Calculated properties

Within r2SCAN+rVV10, the (211) face of NaAcTe2 (Fm-3m, no. 225) is found to have a surface energy of 0.51 J/m².
Hydrogen in an interstitial position (H_i) in Cs3Ir2Br9 (P-3m1, no. 164) was studied in the study of a defect (r2SCAN+rVV10, against HSE06's band edges), where its defect's formation energy in mid-gap, under the growth that favours it equals 0.98 eV.
Lu2Co2Ga10H (I4mm) (no spin) was studied in r²SCAN, where its volume equals 15.5 Å³ per atom.
Ta5Ni6Sn6 (P31, no. 144) was studied in r²SCAN, where its formation energy equals -0.23 eV per atom.
a crystal of GaSb with germanium doping of 10^19.7 per cm³, thermally annealed at 375 °C following 700 °C growth at anion share 0.5 under hydrogen at 10^−2.5 bar was studied in r2SCAN (remark: in holes, at the solubility limit), where its log10 of the doping limit per cm³ equals 20.43.
LaWN3 (Ima2) was studied in r²SCAN, where its magnetic moment equals 0.00 μB per atom.
Within r²SCAN, AcTc2C2 (Fddd) is found to have a formation energy of -0.10 eV per atom.
Within r²SCAN, Y2NiGa (Amm2, no. 38) is found to have a formation energy of -0.51 eV per atom.
LaPtGeSi2 (I4mm, no. 107) was studied in r²SCAN, where its calculated band gap equals 0.00 eV.
CaPtZnSi2 (I4mm) (no spin) was studied in r²SCAN, where its density equals 6.56 g/cm³, its cohesive energy equals 4.30 eV/atom and its states at Fermi level equals 0.33 per eV per atom.
Within GGA-PBE, the (100) surface of BaAuBi (F-43m) is found to have a surface energy of 0.33 J/m².
Within r²SCAN, LiAlTiO4 (Imma, no. 74) is found to have a density of 3.55 g/cm³, an energy above competing phases of 39 meV/atom and a cohesive energy of 6.13 eV/atom.
Within HSE, Li2ThBi2 (P-3m1) is found to have a calculated least direct gap of 1.33 eV.
Within r2SCAN+rVV10, chalcopyrite AgInSe2 is found to have a formation energy of -0.50 eV per atom. Experimentally, it has a formation enthalpy of -241.8 kJ/mol.
Li2PtSi3 (P-6m2, no. 187) was studied in r²SCAN, where its density equals 5.48 g/cm³, its energy above competing phases equals 174 meV/atom, its cohesive energy equals 4.16 eV/atom and its states at Fermi level equals 0.15 per eV per atom.
TlLaSe2 (R-3m) was studied in r2SCAN+rVV10, where its density equals 6.55 g/cm³, its energy above competing phases equals -7 meV/atom and its cohesive energy equals 4.63 eV/atom.
Within r²SCAN, hydrogen in an interstitial position (H_i) in Sc3Mg2Hf2Al13 (P4/mmm, no. 123) is found to have a binding energy of one added H atom of 0.09 eV, a volume that one added H atom takes up of -0.8 Å³ and a change of the cell's net moment with one H atom added of 0.00 μB.
BaInSiH (R-3m) was studied in r2SCAN+rVV10, where its formation energy equals -0.40 eV per atom.
Within r²SCAN, CaBeF4 (Cmcm, no. 63) is found to have a formation energy of -3.89 eV per atom.
Within r²SCAN, Li2HfF6 (P-31m, no. 162) is found to have a magnetic moment of 0.00 μB per atom.
LaCu4Al (Cmmm, no. 65) was studied in BEEF-vdW, where its density equals 6.83 g/cm³ and its states at Fermi level equals 0.49 per eV per atom.
Within LDA, HfN on 2.1 nm HfO2 and 0.5 nm SiO2, oxygen plane with 2 N is found to have a threshold voltage of -0.0497 V, a log10 of the gate leakage of -2.52 A/cm², a channel charge of 13.6 10¹²/cm², an effective work function of 4.15 eV and a work of separation of 6.46 J/m².
Within derived from HSE06, and from the study of self-trapping (r2SCAN, with the carrier's self-interaction removed), PbCl2 (Fm-3m, no. 225) is found to have a calculated band gap less the depth of the self-trapped hole's level of 1.88 eV.
Within r2SCAN+rVV10, TlLaO2 (P-3m1, no. 164) is found to have a magnetic moment of 0.00 μB per atom.